1. bare Ru(0001), (cyclopentadienyl)tris(dimethylamido)hafnium adsorbed on a full inhibitor layer of bis(dimethylamino)dimethylsilane (bound by SiMe2(NMe2)2 → SiC6H17N2* + ½ H2; 1.9 per nm²), 1.57 nm² cell: r²SCAN+rVV10 minimum molecule–inhibitor H–H distance 2.16 Å, height of the precursor's Hf relative to the undisturbed layer's topmost non-H atom 2.2 Å, sum of the Bader net atomic charges over the adsorbed molecule 0.00 e
2. amorphous Si3N4, surface groups: 4.3 NH2/nm² + 4.3 NH/nm², bis(cyclopentadienyl)ruthenium adsorbed on a full inhibitor layer of acetylacetone (enol) (bound by Hacac + NH2* → C5H7O2* + NH3; 3.4 per nm²), 1.16 nm² cell: r²SCAN+rVV10 (remark: one patch of a glass that a learned potential made; the slab has a lower form) minimum molecule–inhibitor H–H distance 2.07 Å, height of the precursor's Ru relative to the undisturbed layer's topmost non-H atom 2.2 Å, sum of the Bader net atomic charges over the adsorbed molecule 0.01 e
3. bare W(110), methoxo(methyl)bis(methylcyclopentadienyl)hafnium adsorbed on a full inhibitor layer of butylphosphonic acid (bound by BuPO3H2 → PC4H10O3* + ½ H2; 5.4 per nm²), 1.48 nm² cell: r²SCAN+rVV10 minimum molecule–inhibitor H–H distance 2.20 Å, height of the precursor's Hf relative to the undisturbed layer's topmost non-H atom 3.1 Å, sum of the Bader net atomic charges over the adsorbed molecule 0.01 e
4. bare Cu(111), tricarbonyl(trimethylenemethane)ruthenium adsorbed on a full inhibitor layer of pyridine (bound by pyridine → C5H4N* + ½ H2; 4.7 per nm²), less one molecule per cell,, 1.48 nm² cell: r²SCAN+rVV10 minimum molecule–inhibitor H–H distance 2.21 Å, height of the precursor's Ru relative to the undisturbed layer's topmost non-H atom 2.0 Å, sum of the Bader net atomic charges over the adsorbed molecule -0.03 e
5. amorphous HfO2 film surface with an areal OH density of 6.7/nm², (cyclopentadienyl)tris(dimethylamido)hafnium adsorbed on a full inhibitor layer of bis(dimethylamino)dimethylsilane (bound by SiMe2(NMe2)2 + H* → SiC4H12N* + C2H7N; 1.7 per nm²), 1.19 nm² cell: r²SCAN+rVV10 (remark: one patch of a glass that a learned potential made) minimum molecule–inhibitor H–H distance 1.95 Å, height of the precursor's Hf relative to the undisturbed layer's topmost non-H atom 0.7 Å, sum of the Bader net atomic charges over the adsorbed molecule 0.02 e
6. clean TiN (100) facet, bis(tert-butylimido)bis(dimethylamido)molybdenum adsorbed on a full inhibitor layer of ethanol (bound by EtOH → C2H5O* + ½ H2; 6.7 per nm²), less one molecule per cell,, 1.78 nm² cell: r²SCAN+rVV10 minimum molecule–inhibitor H–H distance 2.09 Å, height of the precursor's Mo relative to the undisturbed layer's topmost non-H atom 3.1 Å, sum of the Bader net atomic charges over the adsorbed molecule 0.01 e
7. amorphous Al2O3 with 7.2 OH per nm², bis(tert-butylimido)bis(dimethylamido)molybdenum adsorbed on a full inhibitor layer of ethanol (bound by EtOH + OH* → C2H5O* + H2O; 5.4 per nm²), 1.11 nm² cell: r²SCAN+rVV10 (remark: crowded by its periodic images; one patch of a glass that a learned potential made; the slab has a lower form) minimum molecule–inhibitor H–H distance 2.17 Å, height of the precursor's Mo relative to the undisturbed layer's topmost non-H atom 2.9 Å, sum of the Bader net atomic charges over the adsorbed molecule 0.01 e
8. amorphous SiO2 with 4.1 OH per nm², bis(ethylcyclopentadienyl)ruthenium adsorbed on a full inhibitor layer of 1,2,4-triazole (bound by triazole + OH* → C2H2N3* + H2O; 3.4 per nm²), 1.45 nm² cell: r²SCAN+rVV10 (remark: one patch of a glass that a learned potential made; the slab has a lower form) minimum molecule–inhibitor H–H distance 2.17 Å, height of the precursor's Ru relative to the undisturbed layer's topmost non-H atom 1.6 Å, sum of the Bader net atomic charges over the adsorbed molecule 0.02 e
9. Si(100)-(2×1), with one H on each dimer atom, bis(ethylcyclopentadienyl)ruthenium adsorbed on a full inhibitor layer of butylphosphonic acid (bound by BuPO3H2 + H* → PC4H10O3* + H2; 5.1 per nm²), less one molecule per cell,, 1.18 nm² cell: r²SCAN+rVV10 minimum molecule–inhibitor H–H distance 2.15 Å, height of the precursor's Ru relative to the undisturbed layer's topmost non-H atom 1.3 Å
10. amorphous Ta2O5 film surface with an areal OH density of 4.7/nm², tetrakis(dimethylamido)hafnium adsorbed on a full inhibitor layer of acetylacetone (enol) (bound by Hacac + OH* → C5H7O2* + H2O; 3.1 per nm²), 1.27 nm² cell: r²SCAN+rVV10 (remark: one patch of a glass that a learned potential made; the slab has a lower form) minimum molecule–inhibitor H–H distance 2.09 Å, height of the precursor's Hf relative to the undisturbed layer's topmost non-H atom 0.6 Å, sum of the Bader net atomic charges over the adsorbed molecule 0.01 e
11. bare Mo(110), bis(tert-butylimido)bis(dimethylamido)molybdenum adsorbed on a full inhibitor layer of ethanol (bound by EtOH → C2H5O* + ½ H2; 5.9 per nm²), 1.54 nm² cell: r²SCAN+rVV10 minimum molecule–inhibitor H–H distance 2.25 Å, height of the precursor's Mo relative to the undisturbed layer's topmost non-H atom 4.0 Å, sum of the Bader net atomic charges over the adsorbed molecule 0.02 e
12. amorphous TiO2 film surface with an areal OH density of 4.1/nm², bis(ethylcyclopentadienyl)ruthenium adsorbed on a full inhibitor layer of (dimethylamino)trimethylsilane (bound by SiMe3(NMe2) + H* → SiC3H9* + C2H7N; 3.4 per nm²), 1.46 nm² cell: r²SCAN+rVV10 (remark: one patch of a glass that a learned potential made) minimum molecule–inhibitor H–H distance 2.22 Å, height of the precursor's Ru relative to the undisturbed layer's topmost non-H atom 0.9 Å, sum of the Bader net atomic charges over the adsorbed molecule 0.00 e
13. bare (0001) face of cobalt, bis(cyclopentadienyl)cobalt adsorbed on a full inhibitor layer of (dimethylamino)trimethylsilane (bound by SiMe3(NMe2) → SiC5H14N* + ½ H2; 2.0 per nm²), 1.47 nm² cell: r²SCAN+rVV10 minimum molecule–inhibitor H–H distance 2.26 Å, height of the precursor's Co relative to the undisturbed layer's topmost non-H atom 0.9 Å, sum of the Bader net atomic charges over the adsorbed molecule 0.03 e
14. hydroxylated m-ZrO2(-111), bridging OH coverage 4.5 nm⁻², tetrakis(dimethylamido)hafnium adsorbed on a full inhibitor layer of butanal (bound by butanal + H* → C4H9O*; 3.0 per nm²), 1.33 nm² cell: r²SCAN+rVV10 minimum molecule–inhibitor H–H distance 2.10 Å, height of the precursor's Hf relative to the undisturbed layer's topmost non-H atom 1.2 Å, sum of the Bader net atomic charges over the adsorbed molecule 0.02 e